Within transition-state theory on rev-vdW-DF2//r2SCAN+rVV10, the reaction [C5H8N]* + Ru(EtCp)2 → EtCp* + [C5H8N]Ru(EtCp)* (Ru(EtCp)2 = bis(ethylcyclopentadienyl)ruthenium) at a full inhibitor layer of pentanenitrile (bound by BuCN → C5H8N* + ½ H2; 2.8 per nm²), less one molecule per cell, on TiN (100), bare (1.78 nm² cell, gas at 10 Pa) (remark: not checked against measurements; from a constrained structure, not a true saddle; its electronic state is in doubt; the constraint may raise the top; with estimated vibrations) is found to have a log₁₀ of the net reaction rate per surface site (s⁻¹) at 150 °C, side reactions ignored of -21.8, a log₁₀ of the net reaction rate per surface site (s⁻¹) at 250 °C, side reactions ignored of -17.8 and a log₁₀ of the net reaction rate per surface site (s⁻¹) at 350 °C, side reactions ignored of -15.5.